compound; symmetry; theory; remark; hole effective mass m_h* harmonically averaged over directions [m_0]
C4H5BrClN3; P-1; HISS; doubtful; 1.512
K2TlNbO4; I-42m; DFT-r2SCAN; doubtful; 1.616